DFT results

Zn3GeO4 [Cm] was studied in r2SCAN+rVV10, where its average Zn-site bond length (4 nearest neighbors) equals 2.034 Å.
monoclinic Ti<sub>2</sub>ZrMoSi<sub>4</sub> [Pm, No. 6] (uniaxially strained by -2% along [001]) was studied in GGA-PBE, where its c-axis length equals 6.443 Å, its mean distance to the closest neighbouring atom equals 2.509 Å, its shortest Zr nearest-neighbour distance equals 2.619 Å and its first-shell Zr bond distance (max.) equals 2.821 Å.
rhombohedral Ca<sub>2</sub>Mg<sub>3</sub>Si [R-3m, No. 166] was studied in PET-OMAD-S (machine-learned potential), where its elastic constant C<sub>44</sub> equals 22.02 GPa.
Suzuki-type Li6MgCl8 [Fm-3m] was studied in GGA-PBEsol, where its electron band mass equals 0.42 m0.